Computed values

When CH2OH adsorbed on a (10-15) ruthenium surface already carrying 1.8 acetylacetonate groups per square nanometer (1.69 nm² cell, acac: acetylacetonate) is calculated with rev-vdW-DF2, the Bader net charge Q_ads is -0.15 e, the change in surface work function after adsorption is 0.01 eV and the wavenumber of the stiffest harmonic adsorbate mode is 2985 cm-1.
When SiHI2 adsorbed on Si-terminated IrSi(011) (axes b < a < c) precovered with 8.3 I per nm² (A = 1.57 nm²) is calculated with rev-vdW-DF2 (remark: the layer rearranges into a higher form than its reference, and a lower one may exist; an adsorbed state may be short-lived), the Bader net charge Q_ads is -0.18 e, the change in surface work function after adsorption is 0.09 eV and the wavenumber of the stiffest harmonic adsorbate mode is 2123 cm-1.
We ran r2SCAN+rVV10 on CoCp(CO)2 adsorbed on bare wurtzite ZnO(10-10) (molecularly adsorbed at 0.75 per nm²) and found that its sum of the net atomic Bader charges over the adsorbate is 0.13 e and its ΔE_vac on adsorption is -0.53 eV.
When O-precovered Ir(211) (9.1 O per nm²) with adsorbed OH (A = 1.09 nm²) is calculated with rev-vdW-DF2 (remark: the layer rearranges into a higher form than its reference, and a lower one may exist; the layer has a lower arrangement that the search missed; the search may have missed a lower arrangement of the layer), the Bader net charge Q_ads is -0.33 e, the change in surface work function after adsorption is -0.22 eV and the wavenumber of the stiffest harmonic adsorbate mode is 3539 cm-1.
We ran rev-vdW-DF2 on atomic Al adsorbed on Al-terminated Ni2Al3(10-11) and found that its Bader net charge Q_ads is -0.04 e, its work function change upon adsorption at one adsorbate per 1.21 nm² is 0.17 eV and its wavenumber of the stiffest harmonic adsorbate mode is 230 cm-1.
When CH2 on the Al/Cu-terminated (101) facet of the θ phase of CuAl2 is calculated with rev-vdW-DF2, the Bader net charge Q_ads is -1.24 e, the work function change upon adsorption at one adsorbate per 1.41 nm² is -0.11 eV and the wavenumber of the stiffest harmonic adsorbate mode is 3014 cm-1.
When Br-precovered Mo(321) (7.2 Br per nm²) with adsorbed SiH4 (A = 1.11 nm²) is calculated with rev-vdW-DF2 (remark: an adsorbed state may be short-lived; it may split as it lands), the Bader net charge Q_ads is 0.01 e, the change in surface work function after adsorption is -0.15 eV and the wavenumber of the stiffest harmonic adsorbate mode is 2206 cm-1.